First-principles data

Formula; Space group; Case; Functional; Remark; Result
dissociative ionization of gaseous WO(NH₂)₂ to WO(NH₂)⁺ + NH₂ + 2e⁻ by electron impact; -; -; PBE0-D3(BJ)//ωB97X-D3(BJ); "not checked against measurements; a ground state's spin is unsure"; minimum energy thermochemically required for the reaction at 0 K 12.10 eV
a-In–Ga–Zn–O with cation ratio In:Ga:Zn = 10:1:1; -; "O atom (neighbours Ga at 1.88 Å (which has 5 O), In at 2.18 Å (5 O), In at 2.31 Å (7 O); 2.91 Å from the defect) at an O vacancy holding two H (charge 0; as two H on metals; the missing O was bonded to 3 In and 1 Zn; nearest metals In at 2.1 Å, In at 2.2 Å, Zn at 2.3 Å, In at 3.1 Å and In at 3.2 Å)"; LAK ΔSCF on r²SCAN geometries; "not checked against measurements; a learned potential made the glass"; O 1s chemical shift in binding energy, referenced to the average of all O sites in the defect-free film -0.70 eV
amorphous InGaZnO₄ quenched at 3 K/ps; -; Ga atom (bonded to 4 O at 1.81 to 1.97 Å) (the higher in coupling of 2 such), sample 2, generated by quenching, no defect introduced; LAK on r²SCAN geometries; "such values missed their lab check; a learned potential made the glass"; nuclear quadrupole coupling constant C_Q of ⁷¹Ga 26.2 MHz
amorphous SiO2 with 4.1 OH per nm²; -; "reaction O-H* + MoO2Br2 → O-MoO2Br* + HBr at a full inhibitor layer of bis(dimethylamino)dimethylsilane (bound by SiMe2(NMe2)2 + H* → SiC4H12N* + C2H7N; 2.1 per nm²), less one molecule per cell,, 1.45 nm² cell, gas at 10 Pa"; transition-state theory on HSE06-D3(BJ)//r²SCAN+rVV10; "not checked against measurements; a higher saddle may lie on the way; an unconfirmed saddle; one patch of a glass that a learned potential made; the reference layer relaxed to a lower form; the slab has a lower form; with estimated vibrations"; "log10 of net reaction events per site per second at 250 °C, disregarding competing reactions -0.3; log10 of net reaction events per site per second at 400 °C, disregarding competing reactions -0.5; log10 of net reaction events per site per second at 550 °C, disregarding competing reactions -0.6"
Al_2 cluster adsorbed on W(110); -; energetically preferred flat adsorption geometry; r²SCAN+rVV10; -; "shortest intracluster Al–Al distance 2.67 Å; shortest adsorbate–W(surface) distance 2.56 Å; Bader charge transfer from the cluster to the support (positive when the cluster loses electrons) 1.48 e; net spin magnetisation of the cluster by Hirshfeld partitioning 0.0 μ_B; E_adh, frozen free-cluster reference (positive = bound) 7.30 eV"
the aqueous cleavage of the Ge-O bond of Ge(OH)3-OGe(OH)3 (a cluster model of GeO2) by OH⁻; -; 3 further explicit waters, etchant at 1 mol/L, associative path; B3LYP-D4/C-PCM; this method missed its lab check; ΔG at 25 °C from the lower to the upper of the two points defining the ωB97M-V barrier 34.2 kJ/mol
solid Er(C11H20NO2)3 (C11H20NO2 has SMILES COCCN=C(C)C=C([O-])C(C)(C)C); -; molecular crystal, space group P1̄, Z = 2 in the primitive cell; rev-vdW-DF2; "this method missed its lab check on differences between like compounds; this functional's sublimation energies depend on the pseudopotentials"; "magnitude of the static lattice energy (vibrations neglected) 186.4 kJ/mol; molar enthalpy of sublimation at T = 298 K, taken as the electronic sublimation energy minus 2RT 181.4 kJ/mol; static sublimation energy without molecular relaxation 205.6 kJ/mol; intramolecular energy change on going from the crystal conformation to the relaxed gas-phase conformation -19.2 kJ/mol"
the aqueous cleavage of the Si-N bond of Si(NH2)2F-NHSiH3 (a cluster model of silicon nitride) by water; -; 4 further explicit waters, in pure water, associative path; ωB97M-V/SMD//B3LYP-D4; this method missed its lab check; electronic energy of the product complex relative to the isolated reactants -138.0 kJ/mol
gas-phase reaction BiH2(OEt) → BiH3 + MeCHO; -; -; CCSD(T)//PBE0-D3(BJ); not checked against measurements; ΔH(298 K) of reaction 57.5 kJ/mol
an isolated pair of neutral K and Hg atoms; -; lowest electronic state found, spin-unrestricted; scalar-relativistic r²SCAN; -; "⟨S²⟩(R = 0.7 Å) 0.76; ⟨S²⟩(R = 0.8 Å) 0.76; ⟨S²⟩(R = 0.9 Å) 0.76; ⟨S²⟩(R = 1 Å) 0.76; ⟨S²⟩(R = 1.1 Å) 0.76; ⟨S²⟩(R = 1.2 Å) 0.76"
CH₂C(O)NC + O → CHC(O)NC + OH reaction with all species adsorbed on Ru(101̄5); -; -; r²SCAN+rVV10//rev-vdW-DF2; the same calculation in rev-vdW-DF2 missed its lab check; ETS − EIS, with the reactants adsorbed separately as the initial state 1.61 eV
β-Ga2O3; C2/m; La on Ga's site, octahedral Ga site, neutral, 1e20 defects/cm³, axes b < c < a; PBEsol (partly with r²SCAN force constants) + T-matrix and Boltzmann transport; the same calculation in r2SCAN missed its lab check; "κL along a at 300 K 8.93 W/mK; κph (∥ b, T = 300 K) 14.8 W/mK; lattice contribution to the thermal conductivity normal to both the a and b axes at 300 K 11.0 W/mK"
gaseous SiF2(OSiH3)⁺; -; singlet, cation of: difluoro(siloxo)silicon; ωB97X-D3(BJ); -; "Hirshfeld charge at the Si center 1.03 e; Hirshfeld charge on each F atom -0.08 e; Hirshfeld charge on the siloxo ligand 0.14 e"
CH₂N* dissociation into CH₂* and N* on the N-terminated ε-TaN(101̄1) surface; -; -; rev-vdW-DF2; this method missed its lab check; transition-state energy relative to the adsorbed reactant 1.61 eV
GaN(0001), with NH2 on three in four of the top Ga atoms and NH3 on the rest; -; "band of the scissor of NH2 bonded to Ga (mixed with the antisymmetric deformation of NH3 bonded to Ga; the highest in wavenumber of 4 such; one mode per cell), 1.0 nm² cell"; DFT (PBEsol); the slab has an unscreened polarization field; harmonic vibrational wavenumber ν̃ 1612 cm^-1
amorphous In-Zn mixed oxide with a molar In-to-Zn ratio of 2:1; -; "In atom (bonded to 5 O; 3.92 Å from the defect) at interstitial H (charge -1; as H on metal; nearest metals In at 1.9 Å, In at 2.1 Å, In at 3.6 Å, In at 3.7 Å and In at 3.8 Å)"; HSE06 on r²SCAN geometries; "such values missed their lab check, which had only other elements; a learned potential made the glass; usually not the lowest form at this charge; the sign means little, as η is near 1"; QCC C_Q for In-115 293 MHz
CH2NH adsorbed on Al/Co-terminated CoAl(110); -; -; optB88-vdW//rev-vdW-DF2; the same calculation in rev-vdW-DF2 missed its lab check on binding energies; "ΔG_ads (harmonic approximation, 200 °C, 10 Pa) -0.55 eV; ΔG_ads (harmonic approximation, 300 °C, 10 Pa) -0.27 eV; ΔG_ads (harmonic approximation, 400 °C, 10 Pa) 0.01 eV"
AlNi; Pm3̄m, #221; fully relaxed (123)[1̄1̄1] shear deformation; r2SCAN meta-GGA; -; "τ_true(γ = 36.8%) 8.51 GPa; τ_true(γ = 38.5%) 8.47 GPa; τ_true(γ = 42%) 8.46 GPa; τ_true(γ = 45.5%) 8.27 GPa"
a-In–Ga–Zn–O with cation ratio In:Ga:Zn = 4:1:1; -; "O atom (bonded to 4 In; 3.72 Å from the defect) at interstitial H (charge -1; as H on metal; nearest metals In at 1.8 Å, In at 2.5 Å, In at 2.9 Å, Zn at 3.3 Å and Zn at 3.5 Å)"; r2SCAN meta-GGA; "such values missed their lab check; a learned potential made the glass; usually not the lowest form at this charge; includes a lasting rearrangement of the glass"; "¹⁷O quadrupolar coupling constant C_Q 2.70 MHz; quadrupole asymmetry parameter η 0.56"
an O vacancy near the interface of amorphous Al2O3 on amorphous In3GaZn2O8; -; 5.2 Å into the amorphous Al2O3 from interface 1, total charge +1, reaction: H in the O vacancy → the vacancy + H on a nearby anion; HSE06 hybrid DFT; "one path at one site in one model; may include a change elsewhere in the stack; not checked against measurements"; "Ea,fwd 3.50 eV; backward barrier 1.44 eV; reaction energy 2.05 eV"
alpha-Al2O3; R-3c; C on Al's site next to interstitial O, charge -1, atom: O with 1 C at 1.17 Å, part of the defect; r²SCAN ΔSCF; such values missed their lab check; "O 1s core-level binding energy shift from the defect-free crystal -0.11 eV; initial-state contribution to the O 1s core-level shift relative to the perfect crystal -0.24 eV; final-state contribution to the O 1s core-level shift relative to the perfect crystal 0.13 eV"
gaseous RhCl(CO)⁺; -; doublet, cation of: carbonylchlororhodium; ωB97X-D3(BJ); -; "charge on the Rh atom from Hirshfeld population analysis (HPA) 0.79 e; charge on the Cl atom from Hirshfeld population analysis (HPA) -0.04 e; sum of Hirshfeld atomic charges over the CO ligand 0.24 e; Hirshfeld spin population on the Rh atom 1.00; Hirshfeld spin population on the Cl atom -0.02; Hirshfeld spin population on the carbonyl ligand 0.02"
wurtzite GaN with Mg on 12.5% of the cation sites and compensating vacancies on 4.17% of the N sites; -; stress-free, one quasi-random Ga42Mg6N46 cell, uniform polarization reversal through the layered hexagonal structure; r2SCAN meta-GGA; -; half of the polarisation reversal 2P_s along the c-axis 122.3 μC/cm2
a-In–Ga–Zn–O with cation ratio In:Ga:Zn = 2:3:1; -; "In atom (bonded to 6 O; 2.12 Å from the defect) at an O vacancy (charge +2; the missing O was bonded to 1 In and 2 Ga; nearest metals In at 2.1 Å, Ga at 2.3 Å, Ga at 2.5 Å, Ga at 2.6 Å and Ga at 3.5 Å)"; HSE06 on r²SCAN geometries; "such values missed their lab check, which had only other elements; a learned potential made the glass"; QCC C_Q for In-115 366 MHz
bilayer model 2 of a-SiO₂ on top of a-InGaZnO₄; -; "Zn atom (bonded to 4 O at 1.86 to 2.05 Å; 6.5 Å into the amorphous InGaZnO4 from the interface) in a stack"; r²SCAN ΔSCF on HSE06 geometries; "atoms' shifts narrowly missed their lab check; one small model of the interface"; ΔBE(Zn 2p) vs. the amorphous InGaZnO₄ interior mean 0.03 eV
RhOI → RhO + I (gas phase); -; -; PBE0-D3(BJ)//ωB97X-D3(BJ); not checked against measurements; BDE at 0 K 2.33 eV
a free-standing (101) film of 4 cation layers cut from anatase (I41/amd) TiO2; -; bare; one-shot HSE06 on r²SCAN+rVV10 orbitals and geometries; "not checked against measurements; one-shot gaps come out too wide in this compound; the k-mesh can miss a band edge"; "EA (average of both surfaces) 4.17 eV; theoretical bandgap (counting any surface states) 4.26 eV"
a-In–Ga–Zn–O with cation ratio In:Ga:Zn = 2:1:2; -; "O vacancy (charge +1; the missing O was bonded to 2 In, 1 Ga and 1 Zn; nearest metals Ga at 1.8 Å, Zn at 1.9 Å, In at 2.7 Å, In at 2.8 Å and Zn at 3.3 Å)"; HSE06 on r²SCAN geometries; "not checked against measurements; a learned potential made the glass; this form is never the stable one in HSE06"; "standard deviation of the full EPR spectrum due to In, Ga and H hyperfine splittings 39.7 mT; root-mean-square width of the entire electron spin resonance spectrum arising from indium, gallium and hydrogen hyperfine interactions (neglecting the nucleus that broadens it most) 10.7 mT; participation ratio P of the spin distribution (~160-atom cell, whole cell = 1) 0.049"
surface-fluorinated monoclinic HfO₂(1̄11) (F areal density 18.3 nm⁻²); -; one impact of a neutral 25 eV H atom, incident along the normal, aimed at a point 0.1 Å from the highest Hf atom, on a line that passes 0.54 Å from F 1.8 Å above the top and 0.10 Å from Hf at the top, slab at 0 K, depths below the host's highest atom, negative above it; r²SCAN molecular dynamics; one trajectory, not a mean; projectile depth d(t = 16.7 fs) -4.03 Å
Si(111), with one F on each top Si atom; -; "etch step (*Si)SiF3 + HCl(g) → *SiH + SiClF3(g) (HCl breaking the last Si-Si back bond; once the site has reacted with 2 F2), 1.15 nm² cell"; transition-state theory on HSE06-D3(BJ)//r²SCAN+rVV10; "r2SCAN+rVV10 missed its lab check on barriers; a lower path may exist; an adsorbed atom starts beneath the surface; other bonds change too"; "log₁₀[r(1 Torr, 25 °C)/s⁻¹] for reaction from the gas phase (r per free site) -25.4; log₁₀[r(1 Torr, 250 °C)/s⁻¹] for reaction from the gas phase (r per free site) -13.3; log₁₀[r(1 Torr, 600 °C)/s⁻¹] for reaction from the gas phase (r per free site) -6.7"
wurtzite Al₀.₇₅Sc₀.₂₅N doped with 16.7% Ga on the cation sites; -; (0001) film, +1% biaxial strain, one Al₂₈Sc₁₂Ga₈N₄₈ SQS; r²SCAN+rVV10; this method missed its lab check; "high-frequency dielectric constant perpendicular to the c axis 5.00; high-frequency relative permittivity ε∞ along c 5.21"
Si(001)–Si₄O₅N₂ interface; -; "Si atom (bonded to 1 O at 1.64 Å and 3 Si at 2.31 to 2.36 Å; bonded to the added O; 2.1 Å into the Si from the interface) at interstitial O (charge 0; 0.9 Å into the Si from the interface) in a stack"; r²SCAN ΔSCF on HSE06 geometries; "atoms' shifts narrowly missed their lab check; one small model of the interface; the frozen core made Si's shifts 12% too large in test molecules"; Si 2p XPS chemical shift from the mean binding energy inside the defect-free silicon 0.84 eV